crystal, symmetry, case, method, remark, result
trigonal GeSi5, #156, -, GFN1-xTB (tight binding), -, conduction-band effective mass 0.32 m_0
monoclinic Zr2PtNiSi4, #6, "biaxial ε∥ = -2%, (001) plane", LDA, -, DOS within ~0.2 eV of EF 0.269 states/eV per atom
cubic disodium tungstate, -, -1.5% uniaxial deformation along [111], LDA, -, conduction-band effective mass 0.52 m_0
trigonal BaGaGeH, #156, -, r²SCAN, -, calculated bandgap energy 0.50 eV
trigonal GaAlP2, #156, -, GGA-PBE, -, mean atomic volume 20.9 Å3/atom
orthorhombic MnFeNi2, #47, -, MEAM (force field), doubtful: it relaxed to a cell whose proportions differ from the given one's by over 8%; without LO-TO splitting, top zone-centre optical mode 270 1/cm
trigonal Au2ScGaO4, #164, -, r²SCAN+D3(BJ), -, elastic stiffness constant C33 439.8 GPa; elastic stiffness constant C44 21.98 GPa; Hill-averaged Poisson ratio 0.362; polycrystalline P-wave velocity 4.990 km s⁻¹; transverse elastic wave velocity in the polycrystal 2.317 km s⁻¹; θD from elastic constants 332.6 K
trigonal GaAlAs2, #156, "biaxial ε∥ = -2.4%, (0001) plane", PBE+D3(BJ), -, E_strained − E_unstrained 14.34 meV per atom; average in-plane stress (tensile positive) -4.272 GPa
indium(II) telluride (InTe), -, 2D sheet, GGA-PBEsol, -, valence band maximum below the vacuum level 5.49 eV
hexagonal Na6PBi, #187, "+2.25% biaxial strain parallel to (0001), zero out-of-plane strain", r²SCAN, -, E_strained − E_unstrained 7.184 meV per atom; average in-plane stress (tensile positive) 1.276 GPa
monoclinic SnSiO4, #12, "biaxial ε∥ = +2%, (100) plane", MACE-MPA-0 (machine-learned potential), -, mean atomic volume 21.2 Å3/atom
rhombohedral Ba2NdSbO6, #148, -1.2% uniaxial deformation along [0001], GGA-PBEsol, -, largest atomic spin magnetic moment 2.819 Bohr magnetons; E_strained − E_unstrained 1.072 meV per atom; uniaxial stress (tension positive) -1.728 GPa
rhombohedral Y2Pt2SiTe, #160, -, PET-OMat-S (machine-learned potential), -, mean atomic volume 23.2 Å3/atom
TaGe, Fm-3m, on the lattice of HfGe, GGA-PBEsol, -, calculated bandgap energy 0.00 eV
monoclinic GeSi2N4, #6, -, MACE-MPA-0 (machine-learned potential), -, mean atomic volume 11.2 Å3/atom
Sb2S3, -, "sheet, -0.8% uniaxial strain along a shortest lattice vector", PBE+D4, -, valence band maximum below the vacuum level 5.71 eV